lone chromium adatom on monolayer WS<sub>2</sub>; transition-state theory on HSE06//r²SCAN+rVV10 with r²SCAN+rVV10's prefactor (remark: the same calculation in r2SCAN+rVV10 missed its lab check on barriers); single-path hopping rate in the most favourable direction at 25 °C 1.8e+11 s⁻¹
Sn/Rh(111) (single adatom); transition-state theory on PBEsol (remark: the same calculation in r2SCAN+rVV10 missed its lab check on barriers); single-path hopping rate in the most favourable direction at 25 °C 1.2e+10 s⁻¹; single-path hopping rate in the most favourable direction at 100 °C 3.2e+10 s⁻¹
a single Cu adatom on bare anatase TiO2(101); transition-state theory on rev-vdW-DF2 with r²SCAN+rVV10's prefactor (remark: the same calculation in r2SCAN+rVV10 missed its lab check on barriers); single-path hopping rate in the most favourable direction at 25 °C 1.3e-05 s⁻¹; single-path hopping rate in the most favourable direction at 100 °C 0.037 s⁻¹; single-path hopping rate in the most favourable direction at 250 °C 330 s⁻¹; single-path hopping rate in the most favourable direction at 400 °C 52000 s⁻¹
F/Au(100) (single adatom); transition-state theory on PBEsol with r²SCAN+rVV10's prefactor (remark: the same calculation in r2SCAN+rVV10 missed its lab check on barriers); single-path hopping rate in the most favourable direction at 25 °C 9.3e+09 s⁻¹; single-path hopping rate in the most favourable direction at 100 °C 3.2e+10 s⁻¹; single-path hopping rate in the most favourable direction at 250 °C 1.3e+11 s⁻¹
F/Pd(100) (single adatom); transition-state theory on PBEsol (remark: the same calculation in r2SCAN+rVV10 missed its lab check on barriers); single-path hopping rate in the most favourable direction at 25 °C 4.8e+10 s⁻¹; single-path hopping rate in the most favourable direction at 100 °C 1.2e+11 s⁻¹
C/Mo(100) (single adatom); transition-state theory on r²SCAN+rVV10 with PBEsol's prefactor (remark: this method missed its lab check on barriers; probably depends on the cell's size; the slab's magnetism may be an artefact); single-path hopping rate in the most favourable direction at 25 °C 1.9e-17 s⁻¹; single-path hopping rate in the most favourable direction at 100 °C 1.8e-11 s⁻¹; single-path hopping rate in the most favourable direction at 250 °C 0.00013 s⁻¹; single-path hopping rate in the most favourable direction at 400 °C 0.78 s⁻¹
lone W adatom on the Ti-alloyed Ru(0001) surface, with Ti in 25% of top-layer sites; transition-state theory on RPBE with r²SCAN+rVV10's prefactor (remark: not checked against measurements; the added element's arrangement is assumed); single-path hopping rate in the most favourable direction at 25 °C 1.1e-16 s⁻¹; single-path hopping rate in the most favourable direction at 100 °C 5.7e-11 s⁻¹; single-path hopping rate in the most favourable direction at 250 °C 0.00019 s⁻¹; single-path hopping rate in the most favourable direction at 400 °C 0.78 s⁻¹
lone magnesium adatom on monolayer MoSe<sub>2</sub>; transition-state theory on PBEsol with r²SCAN+rVV10's prefactor (remark: the same calculation in r2SCAN+rVV10 missed its lab check on barriers); single-path hopping rate in the most favourable direction at 25 °C 1.2e+11 s⁻¹